According to r2SCAN, Ti5Sn2C3 (No. 166) has a calculated density of 6.12 g/cm3, a formation energy ΔE_cp relative to the most competing phases of 0 meV atom⁻¹, an energy of cohesion of 6.13 eV per atom and a DOS(E_F) of 0.33 per eV per atom.
At the r2SCAN level, DyFe2B2 (No. 139) shows a calculated density of 8.32 g/cm3, a formation energy ΔE_cp relative to the most competing phases of 47 meV atom⁻¹ and a DOS(E_F) of 0.33 per eV per atom.
At the r2SCAN+rVV10 level, Sb2S3 (P21/c) shows a calculated density of 4.32 g/cm3, a formation energy ΔE_cp relative to the most competing phases of 34 meV atom⁻¹ and an energy of cohesion of 3.25 eV per atom. In experiments on Sb2S3 (Pnma), the cohesive energy is 3.12 eV per atom (heats of formation). In experiments on Sb2S3 (black, Pnma), the density is 4.64 g/cm³ (298 K).
At the r2SCAN+rVV10 level, K8As2Te (No. 71) shows a calculated density of 2.53 g/cm3, a formation energy ΔE_cp relative to the most competing phases of 2 meV atom⁻¹ and an energy of cohesion of 2.12 eV per atom.